Computed values

formula	case	theory	remark	stable charge state across the Si0.75Ge0.25 band gap [e]
Si dangling bond (backed by three O) with added Br near the interface of SiO2 on Si0.75Ge0.25(001) strained to Si	within non-crystalline SiO2, 3.6 Å from interface no. 2	HSE06	one site in one model; shallow levels aren't counted; a lower structure may be missing	0.00